DFT results

Formula  Space group  System  Functional  Result
monoclinic ordered Cu$_5$Sn$_{0.5}$Ge$_{0.5}$  C2/m  P = 1.5 GPa  r2SCAN meta-GGA  D(E) averaged from about 0.4 eV below to about 0.4 eV above E$_F$ 0.274 states/eV per atom
tetragonal Al$_2$Pt  I4/mcm  at the lattice parameters of Al$_2$Cu  DFT (PBEsol)  D(E) averaged from about 0.4 eV below to about 0.4 eV above E$_F$ 0.317 states/eV per atom; Drude ħω_p (rms average over x, y and z) 7.220 eV; basal-plane Drude plasma energy ħω_p 7.632 eV; c-axis unscreened plasma energy 6.316 eV; direction-averaged ρλ 9.131 10⁻¹⁶ Ω m²; basal-plane resistivity scaling figure of merit (ρ$_{0λ}$) 8.497 10⁻¹⁶ Ω m²
monoclinic Ti$_7$MnGe$_4$  C2/m  -  DFT-LDA  D(E) averaged from about 0.4 eV below to about 0.4 eV above E$_F$ 0.726 states/eV per atom
trigonal ordered TiMoS$_{2.5}$Te$_{1.5}$  P3m1  +2.25% [1-100] uniaxial strain, lateral dimensions fixed  DFT-LDA  D(E) averaged from about 0.4 eV below to about 0.4 eV above E$_F$ 0.472 states/eV per atom
tetragonal YScS$_2$  P4/mmm  -  DFT-LDA  D(E) averaged from about 0.4 eV below to about 0.4 eV above E$_F$ 0.480 states/eV per atom; YS–ScS mixing energy (Fm-3m endmembers as reference) 46.23 meV/atom
ZrGe  P21/m  -  TM  D(E) averaged from about 0.4 eV below to about 0.4 eV above E$_F$ 0.386 states/eV per atom
orthorhombic ordered SrRu$_2$GeAs$_{0.5}$P$_{0.5}$  Amm2  -  SCAN+rVV10  D(E) averaged from about 0.4 eV below to about 0.4 eV above E$_F$ 0.427 states/eV per atom
hexagonal TiMoN$_2$  P-6  -  r2SCAN-L  D(E) averaged from about 0.4 eV below to about 0.4 eV above E$_F$ 0.200 states/eV per atom